Calculated properties

## Cs3RbLi2P2 (space group Pm), -1.5% uniaxial strain along [100]
rev-vdW-DF2 results
calculated smallest valence-to-conduction band gap at the same k-point: 0.853 eV

## CuNiO2 (space group C2/m), ε_biax = +1% in the (001) plane, all other strains zero
hybrid DFT (HSE06) results
remark: doubtful
maximum spin magnetic moment on a single atom: 1.669 Bohr magnetons

## Ba2MgPd (space group R3m)
optB88-vdW results
heat of formation: -0.4 eV per atom

## K2NiF4-type Ba2ZrO4, sheared by +2.25% between the [110] and [001] axes
DFT (PBEsol) results
remark: without LO-TO splitting
top zone-centre optical mode: 532 1/cm

## ScZrSnC (space group P-3m1)
vdW-DF-cx results
volume: 18 Å3/atom

## TaNb6In (space group Pm-3)
SevenNet-0 (machine-learned potential) results
remark: without LO-TO splitting
top zone-centre optical mode: 206 1/cm

## VP (space group I41md), on the lattice of WP
PBEsol+DMFT results
max. long-lived d moment (PM state): 0.154 Bohr magnetons
largest unscreened (instantaneous) d-shell local moment: 1.879 Bohr magnetons
quasiparticle mass renormalization: 1.259

## Mg2SeTe (space group P3m1), +6.75% shear strain between [0001] and [1-100]
DFT (r2SCAN) results
lowest ω_opt(Γ) (< 0 if imaginary): 50.37 1/cm
average lattice thermal conductivity at 300 K: 12.04 W m⁻¹ K⁻¹
phonon thermal conductivity κph in the plane normal to c at 300 K: 12.93 W m⁻¹ K⁻¹
lattice thermal conductivity κL along c at 300 K: 10.25 W m⁻¹ K⁻¹
κl,avg (300 K, no isotope scattering): 12.74 W m⁻¹ K⁻¹

## LaLuY2O6 (space group Pm)
GAM results
volume: 15 Å3/atom

## ditantalum silicide (space group I4/mcm)
optB86b-vdW results
remark: doubtful: it includes the strain energy of another functional's geometry
heat of formation: -0.5 eV per atom
measured: formation enthalpy = -30.7 kcal/mol (298 K)

## PdSe2Br6 (space group P-1), at 3 GPa
r2SCAN+D3(BJ) results
longest Pd bond length in the first coordination shell: 2.453 Å
change in cell volume: -14.29 %

## Cs2RbKF4 (space group P2/m)
hybrid DFT (HSE06) results
heat of formation: -2.7 eV per atom